Simulation summary

We ran B2GP-PLYP-D3(BJ)//ωB97X-D3(BJ) on gaseous NiCl (name: nickel monochloride) (remark: not checked against measurements; spin-contaminated; an electronic state is unsure; a ground state's spin is unsure) and found that its AEA is 1.67 eV.
We ran B2GP-PLYP-D3(BJ)//ωB97X-D3(BJ) on gaseous HfCp2Me2 (name: bis(cyclopentadienyl)dimethylhafnium) (remark: not checked against measurements; more diffuse functions might bind the anion more; the ion is at best metastable) and found that its AEA is -0.13 eV and its vertical electron detachment energy of the anion is 0.13 eV.
When gaseous CF3CF2CHF2 (name: 1,1,1,2,2,3,3-heptafluoropropane) is calculated with r²SCAN-D4//ωB97X-D3(BJ) (remark: not checked against measurements; the ion is at best metastable), the adiabatic electron affinity (anion optimises to a greatly stretched structure) is 0.06 eV and the VDE (anion optimizes to a highly stretched structure) is 3.16 eV.
We ran ωB97M-V//ωB97X-D3(BJ) on gaseous iPr (name: isopropyl radical) (remark: more diffuse functions might bind the anion more; the ion is at best metastable) and found that its AEA is -0.29 eV.
When gaseous RuCpH (name: (cyclopentadienyl)hydridoruthenium) is calculated with B2GP-PLYP-D3(BJ)//ωB97X-D3(BJ) (remark: not checked against measurements; a ground state's spin is unsure; spin-contaminated), the AEA is 0.48 eV and the vertical electron detachment energy of the anion is 0.70 eV.
When gaseous SOBr (name: bromooxosulfur) is calculated with CCSD(T)//ωB97X-D3(BJ) (remark: not checked against measurements; a ground state's spin is unsure), the AEA is 2.07 eV and the vertical electron detachment energy of the anion is 3.82 eV.
We ran B2GP-PLYP-D3(BJ)//ωB97X-D3(BJ) on gaseous SnMe3(OSiH3) (name: trimethyl(siloxo)tin) (remark: not checked against measurements; the ion is at best metastable; a dipole-bound anion wouldn't show in this basis) and found that its AEA is -0.11 eV.
We ran ωB97M-V//ωB97X-D3(BJ) on gaseous La(SiH3)Cl (name: chloro(silyl)lanthanum) (remark: not checked against measurements) and found that its AEA is 1.33 eV.